DFT results

| formula | symmetry | method | volume [Å³/atom] |
|---|---|---|---|
| Cs2AgPbCl6 | Fm-3m, #225 | HSE06 hybrid DFT | 31.3 |
| Y3RhAg2Ga3 | P-62m, #189 | r2SCAN meta-GGA | 20.4 |